Relaxed structures from a DFT study of these cases:
- the reaction Ti(SCH3)* + CH3SH(g) → Ti(SCH3)2* + H* (on O) at a top Ti atom (originally bonded to 5 O) on bare rutile TiO2(110)
- a top Ti atom (originally bonded to 5 O) carrying 1 SCH3 (the surface has 1 H on its O atoms) on bare rutile TiO2(110)
- a top Ti atom (originally bonded to 5 O) carrying 2 SCH3 (the surface has 2 H on its O atoms) on bare rutile TiO2(110)

They can include metastable forms and reference structures, such as a clean host or a free molecule. Learned potentials proposed many of the starting structures, and made any amorphous part.

A slab (C2H20O78S2Ti36), relaxed in r2SCAN+rVV10 with the first 54 atoms held:
138
Lattice="10.9719 0 0 3.3121 10.4601 0 0 0 30" pbc="T T F"
H 0.693 0.504 6
H 3.074 2.247 6
H 5.455 3.991 6
H 7.835 5.734 6
H 10.216 7.477 6
H 12.597 9.221 6
H 6.201 1.511 6.433
O 2.484 1.582 6.391
O 4.865 3.325 6.391
H 8.581 3.255 6.433
H 10.962 4.998 6.433
O 7.245 5.068 6.391
H 2.371 6.741 6.433
O 9.626 6.812 6.391
H 4.751 8.485 6.433
O 12.007 8.555 6.391
H 7.132 10.228 6.433
O 3.415 10.299 6.391
O 6.676 0.872 7.001
O 9.057 2.615 7.001
O 11.438 4.358 7.001
O 2.846 6.102 7.001
O 5.227 7.845 7.001
O 7.608 9.588 7.001
Ti 0 0 8.27
Ti 5.486 0 8.27
O 9.032 0.152 8.27
O 4.321 1.591 8.27
Ti 2.381 1.743 8.27
Ti 7.867 1.743 8.27
O 11.413 1.895 8.27
O 6.701 3.335 8.27
Ti 4.761 3.487 8.27
Ti 10.247 3.487 8.27
O 2.821 3.639 8.27
O 9.082 5.078 8.27
Ti 1.656 5.23 8.27
Ti 7.142 5.23 8.27
O 5.202 5.382 8.27
O 11.463 6.821 8.27
Ti 4.037 6.973 8.27
Ti 9.523 6.973 8.27
O 7.583 7.125 8.27
O 2.871 8.565 8.27
Ti 6.417 8.717 8.27
Ti 11.903 8.717 8.27
O 9.963 8.869 8.27
O 5.252 10.308 8.27
O 6.676 0.872 9.538
O 9.057 2.615 9.538
O 11.438 4.358 9.538
O 2.846 6.102 9.538
O 5.227 7.845 9.538
O 7.608 9.588 9.538
O 0.034 0 10.294
O 2.401 1.737 10.313
O 4.766 3.465 10.299
O 7.146 5.204 10.294
O 9.547 6.959 10.29
O 11.94 8.714 10.294
Ti 8.315 6.08 11.432
Ti 10.755 7.857 11.436
O 8.638 0.705 11.532
O 7.118 2.756 11.546
Ti 5.896 4.277 11.473
O 9.488 4.514 11.536
O 4.801 5.933 11.524
O 11.891 6.273 11.534
O 7.191 7.663 11.498
O 3.313 8.002 11.544
O 9.58 9.414 11.508
Ti 13.19 9.639 11.465
Ti 1.267 0.917 11.608
Ti 6.695 0.859 11.602
O 4.758 1.004 11.562
O 11.004 2.462 11.567
Ti 3.518 2.581 11.625
O 2.419 4.211 11.566
Ti 11.425 4.366 11.644
Ti 2.854 6.086 11.627
Ti 5.232 7.816 11.568
Ti 7.619 9.589 11.566
O 5.688 9.72 11.561
Ti 9.072 2.602 11.654
O 2.395 1.736 12.825
O 7.152 5.237 12.84
O 9.532 6.975 12.822
O 11.914 8.712 12.841
O 4.793 3.487 12.864
O 3.311 10.444 12.854
O 6.734 0.829 13.514
O 9.025 2.616 13.526
O 11.388 4.436 13.504
O 2.867 6.143 13.522
O 5.285 7.762 13.51
O 7.69 9.489 13.486
Ti 7.122 5.251 14.62
Ti 9.531 6.971 14.601
Ti 6.404 8.739 14.635
Ti 11.948 8.696 14.621
Ti 10.99 0.079 14.749
O 4.314 1.521 14.748
O 2.798 3.612 14.713
O 5.329 10.291 14.683
O 11.459 1.919 14.758
Ti 4.736 3.445 14.781
Ti 5.613 0.06 14.856
Ti 10.25 3.504 14.94
Ti 12.601 5.175 14.946
Ti 3.938 6.897 14.946
O 9.093 0.111 14.983
Ti 7.91 1.789 14.997
O 6.681 3.373 14.985
O 9.051 5.121 14.964
O 5.225 5.346 14.974
O 11.444 6.854 14.951
O 7.617 7.098 14.963
O 2.871 8.583 14.967
O 10.005 8.821 14.983
Ti 2.417 1.728 15.227
O 6.681 0.866 16.046
O 9.099 2.611 16.07
O 11.464 4.307 16.05
O 2.838 6.072 16.056
O 5.26 7.877 16.094
O 7.574 9.614 16.072
H 4.912 8.51 16.742
H 7.887 9.048 16.783
S 1.244 0.445 17.074
S 3.568 2.957 17.091
H 5.182 1.247 17.664
H 10.657 2.183 17.701
C 11.381 1.564 18.226
C 4.406 1.792 18.194
H 3.671 1.096 18.598
H 1.156 2.2 18.7
H 10.872 0.961 18.977
H 4.856 2.365 19.005

A slab (C2H20O78S2Ti36), relaxed in r2SCAN+rVV10 with the first 54 atoms held:
138
Lattice="10.9719 0 0 3.3121 10.4601 0 0 0 30" pbc="T T F"
H 0.693 0.504 6
H 3.074 2.247 6
H 5.455 3.991 6
H 7.835 5.734 6
H 10.216 7.477 6
H 12.597 9.221 6
H 6.201 1.511 6.433
O 2.484 1.582 6.391
O 4.865 3.325 6.391
H 8.581 3.255 6.433
H 10.962 4.998 6.433
O 7.245 5.068 6.391
H 2.371 6.741 6.433
O 9.626 6.812 6.391
H 4.751 8.485 6.433
O 12.007 8.555 6.391
H 7.132 10.228 6.433
O 3.415 10.299 6.391
O 6.676 0.872 7.001
O 9.057 2.615 7.001
O 11.438 4.358 7.001
O 2.846 6.102 7.001
O 5.227 7.845 7.001
O 7.608 9.588 7.001
Ti 0 0 8.27
Ti 5.486 0 8.27
O 9.032 0.152 8.27
O 4.321 1.591 8.27
Ti 2.381 1.743 8.27
Ti 7.867 1.743 8.27
O 11.413 1.895 8.27
O 6.701 3.335 8.27
Ti 4.761 3.487 8.27
Ti 10.247 3.487 8.27
O 2.821 3.639 8.27
O 9.082 5.078 8.27
Ti 1.656 5.23 8.27
Ti 7.142 5.23 8.27
O 5.202 5.382 8.27
O 11.463 6.821 8.27
Ti 4.037 6.973 8.27
Ti 9.523 6.973 8.27
O 7.583 7.125 8.27
O 2.871 8.565 8.27
Ti 6.417 8.717 8.27
Ti 11.903 8.717 8.27
O 9.963 8.869 8.27
O 5.252 10.308 8.27
O 6.676 0.872 9.538
O 9.057 2.615 9.538
O 11.438 4.358 9.538
O 2.846 6.102 9.538
O 5.227 7.845 9.538
O 7.608 9.588 9.538
O 0.037 0.001 10.294
O 2.405 1.737 10.315
O 4.763 3.462 10.298
O 7.147 5.207 10.293
O 9.545 6.964 10.292
O 11.934 8.713 10.294
Ti 8.317 6.079 11.434
Ti 10.754 7.858 11.441
O 8.64 0.706 11.533
O 7.116 2.756 11.543
Ti 5.892 4.285 11.463
O 9.497 4.52 11.528
O 4.797 5.929 11.527
O 11.89 6.268 11.53
O 7.19 7.664 11.514
O 3.298 7.995 11.542
O 9.582 9.415 11.515
Ti 13.192 9.634 11.459
Ti 1.265 0.919 11.605
Ti 6.697 0.856 11.609
O 4.76 1.004 11.574
O 11.009 2.466 11.558
Ti 3.529 2.563 11.63
O 2.414 4.208 11.556
Ti 11.437 4.364 11.58
Ti 2.866 6.085 11.591
Ti 7.619 9.576 11.579
O 5.694 9.727 11.57
Ti 9.064 2.605 11.662
Ti 5.235 7.832 11.659
O 2.394 1.736 12.828
O 7.153 5.229 12.832
O 9.531 6.971 12.832
O 11.915 8.71 12.842
O 3.313 10.438 12.848
O 4.79 3.497 12.863
O 6.744 0.833 13.523
O 9.026 2.637 13.519
O 11.395 4.437 13.493
O 2.872 6.129 13.519
O 5.248 7.79 13.522
O 7.696 9.476 13.496
Ti 7.156 5.188 14.61
Ti 9.527 6.967 14.611
Ti 11.925 8.725 14.62
Ti 0.073 0.006 14.74
O 4.317 1.543 14.717
O 11.434 1.917 14.698
O 2.796 3.615 14.746
O 5.313 10.297 14.744
Ti 4.717 3.448 14.773
Ti 10.335 3.521 14.813
Ti 6.502 8.767 14.805
Ti 7.801 1.678 14.905
O 9.067 5.092 14.946
Ti 12.615 5.223 14.946
Ti 3.965 6.901 14.888
O 9.084 0.11 14.971
O 6.703 3.345 14.955
O 5.246 5.331 15.013
O 11.45 6.851 14.959
O 7.617 7.059 14.984
O 2.886 8.587 14.966
O 10.017 8.815 14.966
Ti 8.801 10.446 14.961
Ti 2.396 1.749 15.23
O 6.685 0.862 16.048
O 11.47 4.291 16.016
O 2.864 6.074 16.045
O 7.587 9.584 16.021
O 9.103 2.594 16.118
O 5.241 7.864 16.122
H 9.556 2.09 16.81
H 5.651 7.348 16.823
S 0.837 0.988 17.076
S 3.901 2.459 17.101
H 2.729 4.502 17.679
H 5.87 9.888 17.72
C 3.023 3.596 18.204
C 5.009 10.333 18.215
H 4.319 9.554 18.535
H 2.136 3.102 18.597
H 3.699 3.851 19.02
H 2.034 0.45 19.075

A slab (C2H20O78S2Ti36), relaxed in r2SCAN+rVV10 with the first 54 atoms held:
138
Lattice="10.9719 0 0 3.3121 10.4601 0 0 0 30" pbc="T T F"
H 0.693 0.504 6
H 3.074 2.247 6
H 5.455 3.991 6
H 7.835 5.734 6
H 10.216 7.477 6
H 12.597 9.221 6
H 6.201 1.511 6.433
O 2.484 1.582 6.391
O 4.865 3.325 6.391
H 8.581 3.255 6.433
H 10.962 4.998 6.433
O 7.245 5.068 6.391
H 2.371 6.741 6.433
O 9.626 6.812 6.391
H 4.751 8.485 6.433
O 12.007 8.555 6.391
H 7.132 10.228 6.433
O 3.415 10.299 6.391
O 6.676 0.872 7.001
O 9.057 2.615 7.001
O 11.438 4.358 7.001
O 2.846 6.102 7.001
O 5.227 7.845 7.001
O 7.608 9.588 7.001
Ti 0 0 8.27
Ti 5.486 0 8.27
O 9.032 0.152 8.27
O 4.321 1.591 8.27
Ti 2.381 1.743 8.27
Ti 7.867 1.743 8.27
O 11.413 1.895 8.27
O 6.701 3.335 8.27
Ti 4.761 3.487 8.27
Ti 10.247 3.487 8.27
O 2.821 3.639 8.27
O 9.082 5.078 8.27
Ti 1.656 5.23 8.27
Ti 7.142 5.23 8.27
O 5.202 5.382 8.27
O 11.463 6.821 8.27
Ti 4.037 6.973 8.27
Ti 9.523 6.973 8.27
O 7.583 7.125 8.27
O 2.871 8.565 8.27
Ti 6.417 8.717 8.27
Ti 11.903 8.717 8.27
O 9.963 8.869 8.27
O 5.252 10.308 8.27
O 6.676 0.872 9.538
O 9.057 2.615 9.538
O 11.438 4.358 9.538
O 2.846 6.102 9.538
O 5.227 7.845 9.538
O 7.608 9.588 9.538
O 0.035 0.003 10.292
O 2.402 1.742 10.314
O 4.76 3.464 10.297
O 7.144 5.209 10.292
O 9.544 6.966 10.291
O 11.933 8.717 10.294
Ti 8.313 6.083 11.429
Ti 10.752 7.865 11.439
O 8.638 0.707 11.536
O 7.114 2.757 11.537
Ti 5.881 4.293 11.467
O 9.494 4.521 11.525
O 4.796 5.932 11.533
O 11.888 6.27 11.528
O 7.19 7.665 11.515
O 3.296 7.997 11.538
O 9.581 9.417 11.516
Ti 13.189 9.645 11.462
Ti 1.262 0.926 11.604
Ti 6.692 0.866 11.6
O 4.758 1.005 11.57
O 11.005 2.467 11.564
Ti 3.525 2.574 11.634
O 2.412 4.211 11.559
Ti 11.436 4.368 11.585
Ti 2.86 6.096 11.593
Ti 7.618 9.581 11.574
O 5.694 9.73 11.563
Ti 9.059 2.614 11.662
Ti 5.232 7.841 11.656
O 2.396 1.732 12.83
O 7.159 5.224 12.831
O 9.532 6.971 12.831
O 11.917 8.707 12.841
O 3.315 10.438 12.847
O 4.792 3.489 12.861
O 6.736 0.844 13.522
O 9.009 2.643 13.522
O 11.388 4.444 13.493
O 2.862 6.138 13.519
O 5.246 7.81 13.52
O 7.692 9.483 13.497
Ti 7.154 5.206 14.607
Ti 9.53 6.97 14.609
Ti 11.931 8.714 14.619
O 11.437 1.924 14.695
O 2.79 3.618 14.709
O 5.314 10.306 14.748
Ti 3.4 10.448 14.748
O 4.299 1.539 14.754
Ti 4.763 3.416 14.788
Ti 10.331 3.532 14.814
Ti 6.494 8.777 14.803
Ti 7.825 1.651 14.9
O 9.065 5.099 14.949
Ti 3.978 6.88 14.885
Ti 8.802 10.445 14.946
O 9.076 0.113 14.969
O 6.691 3.349 14.986
Ti 1.652 5.219 14.96
O 5.251 5.349 14.976
O 11.448 6.854 14.963
O 7.614 7.065 14.976
O 2.884 8.593 14.97
O 10.016 8.82 14.962
Ti 2.375 1.797 15.221
O 6.678 0.865 16.045
O 11.462 4.293 16.016
O 2.872 6.072 16.044
O 7.587 9.591 16.025
O 9.103 2.593 16.118
O 5.242 7.864 16.117
H 9.571 2.096 16.807
H 5.642 7.351 16.825
S 0.806 0.951 17.068
S 3.661 2.991 17.085
H 4.554 0.811 17.689
H 5.824 9.842 17.742
C 4.563 1.809 18.123
H 5.596 2.135 18.227
C 4.926 10.252 18.201
H 4.236 9.442 18.432
H 1.875 0.326 19.113
H 4.082 1.788 19.101

A slab (C2H20O78S2Ti36), relaxed in r2SCAN+rVV10 with the first 54 atoms held:
138
Lattice="10.9719 0 0 3.3121 10.4601 0 0 0 30" pbc="T T F"
H 0.693 0.504 6
H 3.074 2.247 6
H 5.455 3.991 6
H 7.835 5.734 6
H 10.216 7.477 6
H 12.597 9.221 6
H 6.201 1.511 6.433
O 2.484 1.582 6.391
O 4.865 3.325 6.391
H 8.581 3.255 6.433
H 10.962 4.998 6.433
O 7.245 5.068 6.391
H 2.371 6.741 6.433
O 9.626 6.812 6.391
H 4.751 8.485 6.433
O 12.007 8.555 6.391
H 7.132 10.228 6.433
O 3.415 10.299 6.391
O 6.676 0.872 7.001
O 9.057 2.615 7.001
O 11.438 4.358 7.001
O 2.846 6.102 7.001
O 5.227 7.845 7.001
O 7.608 9.588 7.001
Ti 0 0 8.27
Ti 5.486 0 8.27
O 9.032 0.152 8.27
O 4.321 1.591 8.27
Ti 2.381 1.743 8.27
Ti 7.867 1.743 8.27
O 11.413 1.895 8.27
O 6.701 3.335 8.27
Ti 4.761 3.487 8.27
Ti 10.247 3.487 8.27
O 2.821 3.639 8.27
O 9.082 5.078 8.27
Ti 1.656 5.23 8.27
Ti 7.142 5.23 8.27
O 5.202 5.382 8.27
O 11.463 6.821 8.27
Ti 4.037 6.973 8.27
Ti 9.523 6.973 8.27
O 7.583 7.125 8.27
O 2.871 8.565 8.27
Ti 6.417 8.717 8.27
Ti 11.903 8.717 8.27
O 9.963 8.869 8.27
O 5.252 10.308 8.27
O 6.676 0.872 9.538
O 9.057 2.615 9.538
O 11.438 4.358 9.538
O 2.846 6.102 9.538
O 5.227 7.845 9.538
O 7.608 9.588 9.538
O 2.413 1.751 10.288
O 4.775 3.471 10.302
O 7.142 5.204 10.3
O 9.541 6.963 10.297
O 11.931 8.713 10.294
O 3.342 10.455 10.288
Ti 8.307 6.085 11.428
Ti 13.142 9.651 11.416
O 8.649 0.704 11.538
Ti 1.31 0.919 11.543
O 11.006 2.455 11.548
Ti 5.884 4.305 11.483
O 9.486 4.509 11.54
O 11.882 6.273 11.543
O 7.189 7.655 11.54
Ti 10.72 7.871 11.451
O 9.581 9.409 11.536
O 4.751 1.007 11.607
Ti 9.09 2.598 11.587
Ti 3.487 2.666 11.602
O 7.129 2.766 11.566
O 2.411 4.216 11.554
O 4.8 5.934 11.558
Ti 2.844 6.15 11.596
O 3.298 8.006 11.554
O 5.687 9.73 11.554
Ti 6.658 0.902 11.663
Ti 11.418 4.378 11.688
Ti 5.247 7.838 11.678
Ti 7.628 9.584 11.654
O 2.399 1.729 12.791
O 7.174 5.227 12.842
O 9.547 6.956 12.835
O 11.925 8.71 12.833
O 3.335 10.455 12.837
O 4.773 3.479 12.862
O 6.727 0.831 13.526
O 9.079 2.606 13.528
O 11.394 4.397 13.527
O 2.849 6.112 13.513
O 5.245 7.859 13.541
O 7.648 9.517 13.526
H 4.015 1.271 13.735
Ti 0.06 0.031 14.621
Ti 7.172 5.242 14.615
Ti 9.587 6.907 14.613
Ti 11.966 8.698 14.606
O 4.265 1.481 14.656
O 2.794 3.6 14.828
Ti 4.786 3.564 14.793
O 9.071 0.099 14.95
Ti 10.172 3.407 14.892
Ti 1.789 5.247 14.863
O 5.258 5.377 14.907
O 11.472 6.833 14.944
O 2.878 8.607 14.95
Ti 7.855 1.698 14.975
O 11.441 1.875 14.965
O 6.683 3.374 14.966
O 9.082 5.09 14.962
Ti 4.07 7.025 15.001
O 7.651 7.074 14.974
Ti 6.452 8.721 15.006
O 10.038 8.78 14.984
Ti 8.894 10.319 14.987
O 5.239 10.359 15.005
Ti 2.35 1.767 15.48
O 2.873 6.084 16.035
O 6.659 0.863 16.057
O 9.067 2.594 16.055
O 11.454 4.343 16.125
O 5.256 7.847 16.088
O 7.632 9.606 16.085
H 11.77 3.851 16.899
H 10.385 0.76 17.08
S 4.024 3.064 17.064
H 3.873 9.809 17.162
C 0.255 0.302 17.607
S 1.664 1.445 17.683
H 4.899 0.985 17.926
H 6.063 2.319 18.102
C 5.016 2.037 18.177
H 10.902 0.097 18.626
H 4.643 2.219 19.184
